{"compound": "Na2ZnPbO4", "space_group": "C2221", "method": "HSE06@PBE", "calculated smallest valence-to-conduction band gap at the same k-point [eV]": 2.328}
{"compound": "trigonal ScGe2SbTe5", "space_group": "P3m1", "system": "-3% (0001) biaxial strain", "method": "LDA (VWN)", "calculated smallest valence-to-conduction band gap at the same k-point [eV]": 0.436}
{"compound": "trigonal TiSi2C3", "space_group": "P3m1", "system": "-1.5% (0001) biaxial strain", "method": "PBEsol", "calculated smallest valence-to-conduction band gap at the same k-point [eV]": 1.073}
{"compound": "hexagonal Lu2F3Cl3", "space_group": "P-6m2", "method": "PBEsol", "calculated smallest valence-to-conduction band gap at the same k-point [eV]": 4.378}
{"compound": "Mg4SSe3", "space_group": "P-6m2", "method": "r2SCAN", "calculated smallest valence-to-conduction band gap at the same k-point [eV]": 2.902}
{"compound": "SrLuCuS3", "space_group": "Cmcm", "system": "+3% biaxial strain in the (001) plane, other dimensions held", "method": "PBEsol", "calculated smallest valence-to-conduction band gap at the same k-point [eV]": 1.444}
{"compound": "trigonal MoWSeTe3", "space_group": "P3m1", "method": "r2SCAN", "calculated smallest valence-to-conduction band gap at the same k-point [eV]": 1.098}
{"compound": "SnGeSeTe", "system": "two-dimensional structure", "method": "HSE06@PBE", "calculated smallest valence-to-conduction band gap at the same k-point [eV]": 0.960}